Simulation summary

Pb4GeSi7 in P3m1, at 4 GPa; r²SCAN (remark: doubtful: the cell's symmetry or starting geometry may have kept it from a lower structure); cell parameter a 3.713 Å; unit-cell parameter c 24.46 Å; mass density 6.243 g/cc; mean NN distance 2.477 Å; distance from lead to the closest atom in its first coordination shell 2.650 Å; d_max from Pb to its first coordination shell 3.048 Å